ordered Ga0.375Al0.625As (Cm), neutral As vacancy (V_As) (site 6 of 6), supercell size: 32 atoms by PBEsol (remark: doubtful: the moment doesn't fit the electron count, so bands are partly filled on this k-mesh) => net spin magnetic moment per cell 0.554 Bohr magnetons, largest single-site spin moment (m_max) 0.040 Bohr magnetons